First-principles data

Crystal  Symmetry  Method  V/N [A^3/atom]
Ca₄KAs₃  P4/mmm, tetragonal  r2SCAN+rVV10  33.9